polar orthorhombic (Pca21) HfO2 with Ce on 6.25% of the cation sites, (001) film at -3% biaxial strain, one quasi-random Hf30Ce2O64 cell, uniform polarization reversal through the tetragonal structure by r²SCAN+rVV10 (remark: not checked against measurements) → switching barrier 76.4 meV per formula unit, energy of the reversed state relative to the start, with the dopants left in place 3.6 meV per formula unit, spontaneous polarization (half the charge switched along c) 60.4 μC/cm²
CCHCHCC adsorbed on Ru(10-11) by rev-vdW-DF2 (remark: this method missed its lab check) → formation energy (against CH4(g) and H2(g)) 4.46 eV
initially bare Mo(110), after adsorbing 3.6 Br per nm², removal of one surface atom as Mo(g), 0.84 nm² cell by RPBE//r²SCAN+rVV10 (remark: not checked against measurements; an upper bound) → removal energy (at the easiest site found, with any ligands taken from the surface) 6.75 eV
gas-phase reaction Al(C2H5)Br2 → Al(CH2)Br2 + CH3 by a collision-limit estimate on ωB97M(2)//PBE0-D3(BJ) with Lindemann falloff (remark: not checked against measurements) → log10 of an upper bound on the rate constant in s⁻¹ (300 °C, in 100 Pa of N2) -13.6
a-Si3N4 with 4.3 NH2/nm² and 4.3 NH/nm², tricarbonyl(trimethylenemethane)ruthenium adsorbed on a full inhibitor layer of methanesulfonic acid (bound by MeSO3H + NH2* → CH3SO3* + NH3; 3.4 per nm²), less one molecule per cell,, 1.16 nm² cell by optB88-vdW//r²SCAN+rVV10 (remark: not checked against measurements; one patch of a glass that a learned potential made; the slab has a lower form) → molecular adsorption energy (negative if bound) -0.84 eV
additional ruthenium atom in the amorphous Ta2O5 matrix, Fermi level at mid-gap by HSE06 on r²SCAN geometries (remark: not checked against measurements; a learned potential made the glass) → most stable charge state 3 e
γ-CuTi-type AgZr, r2SCAN structure by r²SCAN + Boltzmann transport with a constant mean free path (remark: not checked against measurements) → transverse orbital magnetoresistance Δρ/ρ (averaged over three axes, with field times mean free path at 100 T nm) 0.38 %, transverse orbital magnetoresistance Δρ/ρ (averaged over three axes, with field times mean free path at 1000 T nm) 20 %, longitudinal orbital magnetoresistance Δρ/ρ (averaged over three axes, with field times mean free path at 100 T nm) 0.25 %, longitudinal orbital magnetoresistance Δρ/ρ (averaged over three axes, with field times mean free path at 1000 T nm) 11 %
pseudomorphic W on Nb(100) by RPBE (remark: the same calculation in r2SCAN+rVV10 missed its lab check on wetting) → energy per atom to add monolayer 1 from the unstrained bulk metal (negative if it wets) 0.84 eV, energy per atom to add monolayer 2 from the unstrained bulk metal 0.11 eV, energy per atom to add monolayer 3 from the unstrained bulk metal 0.20 eV, change in surface energy from the first monolayer, against the bulk metal 1.22 J/m², binding energy per atom of the first monolayer against free atoms (positive if bound) 6.81 eV, energy per atom to bury the first monolayer under the substrate's top layer -0.82 eV
F-adsorbed Cu(110) (θ = 8.4 F/nm², initially adsorbate-free surface), reaction 1/2 F2(g) → F(surface), 0.72 nm² cell by rev-vdW-DF2//r²SCAN+rVV10 (remark: r2SCAN+rVV10 missed its lab check) → mean reaction energy (from zero up to this coverage) -2.91 eV, mean reaction energy (from 5.6 per nm² up to this coverage) -2.55 eV
cubic PSn, r2SCAN structure by r²SCAN with spin–orbit coupling → ballistic conductance per area (across the (001) plane) 0.727 ×10¹⁵ S/m², ballistic conductance per area (across the (110) plane) 0.831 ×10¹⁵ S/m², ballistic conductance per area (across the (111) plane) 0.876 ×10¹⁵ S/m²
H atom transfer from adsorbed CH3CH to the Si-terminated C54-TiSi2(111) surface, leaving CH3C* by r²SCAN+rVV10//rev-vdW-DF2 (remark: not checked against measurements) → reaction energy (each species adsorbed separately) 0.12 eV
otherwise hydrogen-terminated Si(110) surface, reaction Ge2H5* → GeH* + GeH4(g) (elimination from an adsorbed fragment; the group's GeH3 leaves with one of its own H atoms) at two bonded surface atoms (Ge-Ge2H5 and Ge-H), 1.25 nm² cell by r²SCAN+rVV10 (remark: not checked against measurements; the products lie above the transition state; the saddle covers only part of the step) → activation barrier 1.42 eV, overall barrier (largest rise from any state to a later one, desorption included) 1.62 eV
a-SiO2 with an OH site density of 4.1 sites/nm², reaction [C2H3O2]* + Ru(EtCp)(dmpd) → dmpd* + [C2H3O2]Ru(EtCp)* (Ru(EtCp)(dmpd) = (2,4-dimethylpentadienyl)(ethylcyclopentadienyl)ruthenium) at a full inhibitor layer of acetic acid (bound by AcOH + OH* → C2H3O2* + H2O; 3.4 per nm²), 1.45 nm² cell by optB88-vdW//r²SCAN+rVV10 (remark: not checked against measurements; one patch of a glass that a learned potential made; the slab has a lower form) → reaction energy (from the separated reactants to the adsorbed products) -0.18 eV, reaction energy (from the separated reactants to the separated products) 1.81 eV
a-HfO2 with an OH site density of 6.7 sites/nm², reaction O-H* + Hf(NEtMe)4 → O-Hf(NEtMe)3* + HNEtMe (Hf(NEtMe)4 = tetrakis(ethylmethylamido)hafnium) at a full inhibitor layer of butanethiol (bound by BuSH + OH* → C4H9S* + H2O; 3.3 per nm²), 1.19 nm² cell, gas at 10 Pa by transition-state theory on optB88-vdW//r²SCAN+rVV10 (remark: not checked against measurements; a surface atom is drawn up, over an unknown barrier; from a constrained structure, not a true saddle; one patch of a glass that a learned potential made; the separated products may be too high; with estimated vibrations) → log10 of the net rate per site in s⁻¹, ignoring competing reactions (150 °C) -10.9, log10 of the net rate per site in s⁻¹, ignoring competing reactions (250 °C) -10.2, log10 of the net rate per site in s⁻¹, ignoring competing reactions (350 °C) -9.8
bare Al(111), surface Al atom (bonded to 9 Al, and to N of the adsorbate; 0.1 Å above the adsorbate-free surface's top heavy atom; one of 3 alike) beside adsorbed atomic N, coverage 0.91 per nm² by r²SCAN+rVV10 → shortest bond length Al-Al 2.79 Å, longest bond length Al-Al 2.94 Å, bond length Al-N (to the adsorbate) 1.83 Å
amorphous indium gallium zinc oxide with an atomic ratio of In:Ga:Zn = 3:1:1, O atom (bonded to 2 In and 2 Zn; 3.61 Å from the defect) at an O vacancy holding two H (charge +2; as one H on metal and a hydroxyl; the missing O was bonded to 1 In and 3 Zn; nearest metals In at 2.0 Å, Zn at 2.1 Å, Zn at 2.3 Å, Zn at 2.8 Å and Zn at 3.1 Å) by LAK on r²SCAN geometries (remark: such values missed their lab check; a learned potential made the glass) → quadrupole coupling C_Q of ¹⁷O -1.39 MHz
GaInO4Zn [P2/m], complex of Al on the Ga site and the Ga vacancy, Ga and Zn ordered in rows, charge -2, spin 1/2, about Cs symmetry, nucleus: Ga with 4 O at 1.80 to 1.94 Å, 4.09 Å from the atom with the most spin, mean of 2 alike by PBEsol on HSE06 geometries (remark: the isotropic part lacks core polarization) → isotropic ⁶⁹Ga hyperfine coupling a -4.88 MHz, axial ⁶⁹Ga hyperfine coupling b (A∥ = a + 2b) 0.14 MHz
W, substitutional Cd by RPBE (remark: the same calculation in PBEsol missed its lab check) → isotropic principal value of the elastic dipole (positive if it expands the crystal) 5.6 eV
freestanding (100)-oriented rutile TiO2 (P42/mnm) film 6 cation layers thick, 2×2 cell, with 1 H2O taken up on each face per 54 Å² cell by r²SCAN on r²SCAN+rVV10 geometries (remark: the same calculation in r2SCAN+rVV10 missed its lab check) → surface energy (mean of both faces, relative to the crystal and free H2O at 0 K) 0.58 J/m2, energy change from the bare film (per H2O taken up, negative if favorable) -1.155 eV
rupture of the silicon–silicon bond in a Si(SiH3)F2-SiH3 cluster representing silicon by two molecules of HF in aqueous medium, 3 further explicit waters, etchant at 1 mol/L, its parts already together, associative path by LC-ωPBE-D3(BJ)/SMD//B3LYP-D4 (remark: this method missed its lab check) → Gibbs energy barrier at 25 °C (largest rise from the reactants or any minimum reached first) 107.8 kJ/mol, log10 of the Eyring rate per bond in s⁻¹ (25 °C, 1 mol/L of preassociated etchant) -6.1
Al3Sc [Pm-3m], freestanding (100) thin film (t = 0.61 nm), 3 atomic layers, both faces Al-terminated, with 6 Cl atoms/nm² adsorbed in an ordered layer on the top face, 300 K, current along [010] by RPBE on rescaled r²SCAN geometries (remark: not checked against measurements) → ballistic conductance per width 5.24 G₀/nm, ballistic conductance per cross-sectional area 0.654 ×10¹⁵ S/m², ratio to the bulk's ballistic conductance per area 1.14, ratio to the bulk's conductivity (at the same constant relaxation time) 0.900, ratio to the clean film's ballistic conductance (along the same crystal direction) 0.925
clean and atomically smooth fcc Ir(310) surface, primitive surface cell by PBEsol + Boltzmann transport (remark: the same calculation in r2SCAN missed its lab check) → diffuseness 1 - p of electron scattering (share of drift momentum lost, 0 if specular) 0.810, added resistivity times thickness per surface of a thick film (averaged over current directions) 5.96 μΩ cm nm, added resistivity times thickness per surface of a thick film (current along [001]) 5.96 μΩ cm nm, added resistivity times thickness per surface of a thick film (current along [1-30]) 5.97 μΩ cm nm, diffuseness 1 - p of electron scattering (share of drift momentum lost, 0 if specular) (before relaxation) 0.792, added resistivity times thickness per surface of a thick film (if it were fully diffuse) 7.36 μΩ cm nm
disordered RuO2 layer on Ru(0001), with 3.8 OH per nm² (a model of ruthenium's native oxide), reaction Ru(tmm)(CO)3 → Ru(tmm)(CO)2* + CO (Ru(tmm)(CO)3 = tricarbonyl(trimethylenemethane)ruthenium) at a full inhibitor layer of butanethiol (bound by BuSH + OH* → C4H9S* + H2O; 3.8 per nm²), less one molecule per cell,, 1.57 nm² cell, gas at 10 Pa by transition-state theory on optB88-vdW//r²SCAN+rVV10 (remark: not checked against measurements; a spectator ligand has slipped on or left its metal; an unconfirmed saddle; its electronic state is in doubt; one patch of a glass that a learned potential made; the reference layer relaxed to a lower form; with estimated vibrations) → log10 of the net rate per site in s⁻¹, ignoring competing reactions (150 °C) -23.9, log10 of the net rate per site in s⁻¹, ignoring competing reactions (250 °C) -19.6, log10 of the net rate per site in s⁻¹, ignoring competing reactions (350 °C) -16.6
gas-phase reaction AlH3(NMe3) → AlH(NMe3) + H2 by transition-state theory on CCSD(T)//PBE0-D3(BJ) (remark: not checked against measurements) → log10 of the high-pressure rate constant in s⁻¹ (200 °C) -16.0, log10 of the high-pressure rate constant in s⁻¹ (300 °C) -10.7, log10 of the high-pressure rate constant in s⁻¹ (400 °C) -7.1